Si/Ti-terminated Ti5Si3(0001) with one Si atom 2.6 Å below the surface replaced by Ge by BEEF-vdW on rescaled rev-vdW-DF2 geometries (remark: the same calculation in rev-vdW-DF2 missed its lab check on pure metals) -> substitution energy (Ge taken from solid Ge, Si returned to solid Si) 0.29 eV